Simulation summary

| Formula | Symmetry | Case | Method | Result |
|---|---|---|---|---|
| α-Al2O3 | R-3c | Bi on Al's site, charge -1, spin 1/2, about C3 symmetry, nucleus: Al with 6 O at 1.80 to 1.99 Å, 3.92 Å from the atom with the most spin, mean of 3 alike | HSE06 hybrid DFT | ²⁷Al quadrupolar coupling constant -5.22 MHz; EFG asymmetry parameter η 0.65; integrated spin magnetization in the atom's Voronoi volume 0.002 electrons; net p-electron spin within the atom's projector augmented-wave sphere 0.001 electrons |
| wurtzite AlN | P63mc | Au on Al's site, charge -1, spin 1/2, about C3v symmetry, nucleus: Al with 4 N at 1.84 to 1.91 Å, 3.09 Å from the atom with the most spin, mean of 3 alike | DD-PBE0 on HSE06 geometries | ²⁷Al quadrupolar coupling constant -3.10 MHz; integrated spin magnetization in the atom's Voronoi volume 0.004 electrons |